## Ba2Sr2O3 in Cmm2
evGW@r2SCAN results
theoretical band gap: 0.76 eV

## magnesium sulfate in No. 82
HSEsol results
theoretical band gap: 7.44 eV